amorphous InZnO_x (In/Zn = 1/3), O atom (neighbours Zn at 1.96 Å (which has 4 O), Zn at 1.98 Å (4 O), Zn at 2.00 Å (4 O), Zn at 2.00 Å (4 O)), defect-free, quenched sample 4, 1 eV broadening, energy scale calibrated to ZnO's measured peak | r2SCAN with a full core hole (remark: not checked against measurements; a learned potential made the glass) | peak cross-section of the O K-edge absorption (1st of 4 peaks): 1.10 Mb | peak cross-section of the O K-edge absorption (2nd of 4 peaks): 0.48 Mb | peak cross-section of the O K-edge absorption (3rd of 4 peaks): 0.42 Mb | peak cross-section of the O K-edge absorption (4th of 4 peaks): 0.37 Mb
α-quartz germanium dioxide [P3₁21], V_{O}, charge +2 | r2SCAN | Bader charge of O (one atom 2.2 Å from the defect's centre): -1.18 e | Bader charge of O (one atom 2.6 Å from the defect's centre): -1.23 e | Bader charge of Ge (one atom 2.7 Å from the defect's centre): 2.46 e | Bader charge of O (one atom 2.8 Å from the defect's centre): -1.23 e | Bader charge of Ge (one atom 2.8 Å from the defect's centre): 2.48 e | Bader charge of O (one atom 3.1 Å from the defect's centre, the lower in value of 2 sorts there): -1.27 e
gas-phase ion-pair formation e⁻ + Te(NMe2) → Te⁻ + NMe2⁺ + e⁻ | PBE0-D3(BJ)//ωB97X-D3(BJ) (remark: not checked against measurements; a ground state's spin is unsure; the ion is taken intact, though it has a lower isomer) | thermochemical threshold energy at 0 K: 8.65 eV
the reaction HI* → H* + I* on Mo(110) precovered with 10.7 O per nm², 1.12 nm² cell | harmonic transition-state theory on RPBE//rev-vdW-DF2 (remark: the layer has a lower arrangement that the search missed; the saddle is mainly another motion than the bond's breaking) | log10 of the forward rate constant in s⁻¹ (200 °C): 8.7 | log10 of the forward rate constant in s⁻¹ (300 °C): 9.4 | log10 of the forward rate constant in s⁻¹ (400 °C): 10.0